Simulation summary

With HISS, we obtain for the (001) facet of Pd2Au8Ag intermetallic (C2/m) (12.3 Å thick) a D(E) averaged from about 0.2 eV below to about 0.2 eV above EF of 0.240 states/eV per atom.

With PBEsol, we obtain for the (001) facet of Hf2CoNi6 intermetallic (C2/m) (5.9 Å thick) a net magnetic moment μ of 0.18 Bohr magnetons per atom.